* bare AlN(10-10), etch step COF2(g) → COF (on 1 Al and 1 N) + F (on 1 Al) (COF2 breaking its C-F bond), 0.93 nm² cell: rev-vdW-DF2//r2SCAN+rVV10 (remark: not checked against measurements) ΔE_rxn from isolated reactants to product -4.84 eV
* F-covered Mo(321) surface (atomic F adlayer), 1.11 nm² cell: RPBE//rev-vdW-DF2 E_form per adsorbate (mean, 17.1 nm⁻², F2(g) reference) -3.39 eV, E_form per adsorbate (mean, 18.0 nm⁻², F2(g) reference) -3.31 eV
* substitutional vanadium at the Pt site in free-standing monolayer 1T-PtSe2: dielectric-dependent range-separated hybrid r2SCAN (remark: such values missed their lab check) (0/+1) charge transition level above the VBM 0.28 eV, (0/+1) charge transition level below the CBM 2.19 eV, position of the +1/0 defect transition level relative to E_vac -6.16 eV, (−1/0) charge transition level above the VBM 1.45 eV, (−1/0) charge transition level below the CBM 1.02 eV, position of the 0/-1 defect transition level relative to E_vac -4.99 eV
* In-Ga-Zn oxide (amorphous, 4:1:1 metal atomic ratio), O atom (bonded to 2 In and 1 Ga; 3.63 Å from the defect) at interstitial H (charge -1; as a hydroxyl; nearest metals In at 2.4 Å, In at 2.5 Å, In at 2.8 Å, In at 2.9 Å and In at 2.9 Å): LAK on r2SCAN geometries (remark: such values missed their lab check; a learned potential made the glass; it may ionize in a larger cell; metals trap two of the electrons, and in HSE06 such forms are almost never as stable as charge +1; includes a lasting rearrangement of the glass) ¹⁷O QCC (C_Q) 3.72 MHz
* Mo3B2 (space group P4/mbm), r2SCAN structure: PBEsol + Boltzmann transport with a constant relaxation time (remark: the same calculation in r2SCAN missed its lab check on Hall coefficients for a constant mean free path) weak-field ordinary Hall coefficient at 295 K with the magnetic field along the a axis -1.52 ×10⁻¹⁰ m³/C, low-field ordinary RH (295 K, H ∥ c) -2.18 ×10⁻¹⁰ m³/C, orientationally averaged weak-field ordinary Hall coefficient at 295 K -1.74 ×10⁻¹⁰ m³/C
* α-Al2O3 (space group R-3c), Br on O's site, charge +1, no free-carrier scattering, 1e20 defects/cm³: r2SCAN + T-matrix and Boltzmann transport (remark: this method missed its lab check on dopants that give free carriers; the defect's scattering is probably a little low) avg. phonon-defect relaxation rate 1/τ_def (f = 2 THz) 1.0 ns⁻¹, avg. phonon-defect relaxation rate 1/τ_def (f = 3 THz) 8.9 ns⁻¹, avg. phonon-defect relaxation rate 1/τ_def (f = 4 THz) 160 ns⁻¹, avg. phonon-defect relaxation rate 1/τ_def (f = 6 THz) 230 ns⁻¹, avg. phonon-defect relaxation rate 1/τ_def (f = 8 THz) 170 ns⁻¹, avg. phonon-defect relaxation rate 1/τ_def (f = 12 THz) 180 ns⁻¹
* a-C:H network whose H atomic fraction is 36% (represented by C96H54), one Ne atom, at one cell's bottleneck, centred 1.89 Å from the nearest atom of the undisturbed glass, closest contact Ne to H 1.99 Å: rev-vdW-DF2 on r2SCAN+rVV10 geometries (remark: not checked against measurements; the glass is a bond-switching model) permeation energy barrier ΔE_perm (top of the easiest pathway through the glass, with the free gas as zero) 0.55 eV, bottleneck energy of the easiest diffusion path through the glass, relative to the most stable site 0.67 eV
* O vacancy near the interface of SiO2 on both polar faces of 4H-SiC, 0.4 Å into the amorphous SiO2 from interface 2, the C face, (000-1), of 4H-SiC against SiO2, total charge +1, reaction: among the atoms of Si-H-C, a step that breaks C-H and forms C-Si and O-H: HISS + transition-state theory with a kT/h prefactor (remark: one path at one site in one model; a more direct path may be much lower; the products have a lower arrangement; not checked against measurements) log10 kr (s⁻¹, ZPE-corrected, T = 125 °C) 8.7, log10 kr (s⁻¹, ZPE-corrected, T = 400 °C) 10.7
* α-quartz silica (space group P3221), magnesium replacing silicon adjacent to a hydrogen interstitial defect, net spin 0 μB at charge +1 and 1 μB at charge 0, in a metastable form at charge +1: r2SCAN meta-GGA (remark: it has rearranged away from the named sites) generalised configuration coordinate offset ΔQ between the +1 and 0 charge states 11.87 amu^½ Å, largest single-atom relaxation between charge states +1 and 0 1.41 angstrom
* HF attack on an InCl2(H2O)-NH2 cluster representing InN with In–N bond rupture in aqueous medium, 3 further explicit waters, etchant at 1 mol/L, a path on which the metal first binds the new group: PBE0-D3(BJ)/SMD//B3LYP-D4 (remark: this method missed its lab check; includes the metal's uptake of water; the metal may hold too few waters) ΔG of the reactant complex vs. separated reactants (25 °C) -23.5 kJ/mol, ΔG_TS1 relative to the sum of the isolated reactants (In–F bond making, T = 25 °C) 7.3 kJ/mol, ΔG of the intermediate vs. separated reactants (bond intact, new ligand other than H2O on the metal, 25 °C) -26.5 kJ/mol, ΔG_TS2 relative to the free reactants (In-N breaking, T = 25 °C) 30.7 kJ/mol, ΔGPC relative to isolated reactants (T = 25 °C) -4.6 kJ/mol
* the reaction Hf(NH2)Br* → Hf(HBr)(NH)* on Hf/N-terminated HfN(100): harmonic transition-state theory on rev-vdW-DF2 (remark: this method missed its lab check on barriers; the program warned about an electronic state; a pose with a barely broken bond is lower; probably too high; only an estimate, as no saddle converged) 300 °C reverse rate constant, log10(k/s⁻¹) 12.2
* Ta2N (space group P-3m1), randomly placed Al atoms on Ta sites, 12.1 per 100 lattice sites, or 18% of the Ta sites: r2SCAN on PBEsol geometries density of states at the Fermi level 0.32 states/(eV atom)
* gaseous Si(nPr)(OMe)3⁺, doublet, cation of: trimethoxy(propyl)silane: ωB97X-D3(BJ) zero-point energy EZP 6.054 eV
* 10-cation-layer free-standing (110) slab of NaCl-type MgO (Fm-3m), 2×2 cell, with 3 H2O taken up on each face per 50 Å² cell: r2SCAN+rVV10 (remark: not checked against measurements; sensitive to the arrangement of H) mean length of the bonds from μ_4-OH to cations on the lower-vacuum-level face 2.09 angstrom, average Bader charge of OH bridging 4 cations on the termination with the lower vacuum level -0.86 e
* AlH2(N(CH3)2)* → AlH(N(CH3)2)* + H* on Al/Co-terminated CoAl(110): harmonic transition-state theory on RPBE//rev-vdW-DF2 log10 k_fwd (s⁻¹) at 200 °C 13.0, log10 k_fwd (s⁻¹) at 300 °C 13.1, log10 k_fwd (s⁻¹) at 400 °C 13.1, log10 of the reverse reaction rate per site in s⁻¹ at unit coverages and 300 °C 11.6, log10 of the reactive uptake coefficient per gas-surface collision at T = 300 °C 0.0
* Cu_i in amorphous TeO2, mean over cells' lowest sites: PBEsol on r2SCAN geometries (remark: not checked against measurements; a learned potential made the glass) (+1/+2) charge transition level above the VBM 0.92 eV, (−1/+1) charge transition level above the VBM 1.65 eV
* (2×1)-reconstructed Si(100) surface with one Si–OH and one Si–H per dimer, all Si–OH on the same side of the row, O atom (bonded to 2 Si of the surface) of reacted RuO4 (split into O2Ru (on Si) and 2 × O (on Si)), coverage 0.85 per nm²: HSE06 ΔSCF on r2SCAN+rVV10 geometries (remark: its lab check passed, but had no case like this; other products may be lower) BE(O 1s) relative to E_vac of the surface prior to adsorption (single-line experimental calibration) 535.56 eV
* gaseous GeCl3(OiPr), name: trichloro(isopropoxy)germane: ωB97M-V//ωB97X-D3(BJ) (remark: not checked against measurements; the ion is at best metastable) adiabatic IE 9.85 eV
* Co at the Σ11 (113)[1-10] symmetric tilt grain boundary in fcc Rh, substituting for Rh, 1.19 solute atoms per nm²: DFT-LDA magnetic moment of the Co solute 1.57 μB
* Au (space group Fm-3m), Sn on Au's site: RPBE (remark: the same calculation in PBEsol missed its lab check) elastic dipole P, with Pij = P δij (positive for expansion of the host) 4.3 eV
* gas-phase reaction Sb(OH) → Sb + OH: ωB97M-V//PBE0-D3(BJ) (remark: not checked against measurements) bond dissociation enthalpy (BDE) at 298 K 300.2 kJ/mol, reaction free energy at 298 K and 1 bar 270 kJ/mol, reaction free energy at 500 K and 1 bar 249 kJ/mol, reaction free energy at 700 K and 1 bar 228 kJ/mol
* an isolated pair of neutral Al and Te atoms, lowest electronic state found, spin-unrestricted: scalar-relativistic r2SCAN N↑ − N↓ at 0.6 Å separation 1, N↑ − N↓ at 0.7 Å separation 1, N↑ − N↓ at 0.8 Å separation 1, N↑ − N↓ at 0.9 Å separation 1, N↑ − N↓ at 1 Å separation 1, N↑ − N↓ at 1.1 Å separation 1
* oxygen vacancy near the a-SiO2/a-InGaZnO4 interface (model 2), 1.2 Å into the amorphous InGaZnO4 from interface 1, at a site bonded to 1 In + 2 Zn: TASK (remark: one site in one model; one charge is only metastable; the glass itself may hold the carrier; the defect moves or rebonds away from this site; a nearby site is lower; not converged with the cell's size; a lower structure may be missing; the same calculation in HSE06 missed its lab check) E(+2/+1) − EV, with EV of amorphous InGaZnO4 3.09 eV
* silicon dangling bond with two N neighbors and one O neighbor, near the interface between Si(001) and Si2N2O, 3.5 Å into the amorphous Si2N2O from interface 1, total charge 0, reaction: Si-H + H′2 → Si-H′ + HH′: HISS (remark: one path at one site in one model; not checked against measurements) E(initial) w.r.t. isolated passivated site (q = 0) + gas-phase H2 0.77 eV, transition-state energy relative to the isolated neutral passivated site and gas-phase H2 2.96 eV, EFS relative to isolated neutral passivated site + H2(g) 0.21 eV
* aqueous cleavage of the Ge-Ge bond of GeH3-GeH3 (a cluster model of germanium) by water, 3 further explicit waters, in pure water, direct path with no adduct: r2SCAN-D4/SMD//B3LYP-D4 (remark: this method missed its lab check; rough, as its top isn't a saddle; ωB97M-V's barriers for Ge and SiGe are far above those from measured etch rates) Gibbs free energy of activation ΔG‡ at 25 °C for the greatest climb from the reactants or any previously reached minimum 165.3 kJ/mol, log10 of the reaction rate per bond in 1/s from the Eyring equation for pure water at 25 °C -16.2
* free pair of neutral cobalt and rhenium atoms, lowest electronic state found, relative to the separate atoms: scalar-relativistic PBE0 (remark: not checked against measurements) E_int at R = 0.3 Å 11003.6 eV, E_int at R = 0.35 Å 7262.3 eV, E_int at R = 0.4 Å 4895.9 eV, E_int at R = 0.45 Å 3411.1 eV, E_int at R = 0.5 Å 2443.4 eV, E_int at R = 0.6 Å 1310.3 eV
* hydroxyl-covered monoclinic HfO2(-111) with OH densities of 2.3 nm⁻² (terminal) and 2.3 nm⁻² (bridging), N atom (bonded to 2 C and Ta; one of 5 alike) of intact adsorbed Ta(NMe2)5, coverage 0.76 per nm²: r2SCAN on r2SCAN+rVV10 geometries (remark: at best metastable, as a reacted form is lower) Bader effective charge of nitrogen in the ground state -1.23 e, net Bader charge of the core-ionized nitrogen atom, core-hole charge included -1.18 e, adsorbate's uptake of Bader electrons in response to core ionisation (overstates the charge transfer) 0.12, difference between the highest and lowest initial-state N 1s shifts of like atoms 0.42 eV
* amorphous gallium zinc oxide with an atomic Ga:Zn ratio of 1:5, O atom (bonded to 1 Ga and 3 Zn; 3.22 Å from the defect) at interstitial H (charge +1; as a hydroxyl; nearest metals Zn at 2.4 Å, Zn at 2.5 Å, Zn at 2.5 Å, Zn at 2.6 Å and Zn at 2.6 Å): r2SCAN meta-GGA (remark: not checked against measurements; a learned potential made the glass; without the cell's charged background, about 0.2 eV higher per unit of positive charge; with the core hole its sign may differ) initial-state O 1s core-level binding energy shift relative to the O average in the defect-free film 0.23 eV, ΔEB(O 1s, initial state) with respect to the same site in the defect-free cell -0.01 eV
* wurtzite ZnO containing 25 at.% cadmium relative to total cations, stress-free, one quasi-random Zn36Cd12O48 cell, uniform polarization reversal through the layered hexagonal structure: HSE06 on r2SCAN+rVV10 geometries (remark: not checked against measurements) polarisation switching barrier 120.7 meV per formula unit
* cuprite (cuprous oxide), nitrogen replacing oxygen, in its lowest form at each charge: HSE06 hybrid DFT (remark: the supercell may bias an open shell's anisotropy; not checked against measurements) minimum principal component of the elastic dipole tensor, charge state +1, Fermi level at the valence band maximum (positive for expansion) -1.9 eV, intermediate principal component of the defect elastic dipole in charge state +1, Fermi energy at the valence-band maximum, positive for a defect that expands the host -1.8 eV, most positive principal value of the elastic dipole tensor for charge state +1, Fermi level pinned at the VBM (positive for an expansive defect) 0.4 eV
* gaseous TiOI2, name: diiodooxotitanium: ωB97X-D3(BJ) d(Ti–O) 1.572 angstrom, Ti–I distance (center to ligand) 2.554 angstrom, I–Ti–I valence angle 129 deg, angle between the Ti–I and Ti–O bonds 116 deg
* gas-phase dissociation MeCHO → CH2CHO + H, parent molecule: acetaldehyde: ωB97M-V//ωB97X-D3(BJ) (remark: not checked against measurements) energy required to break the bond at T = 0 K 4.03 eV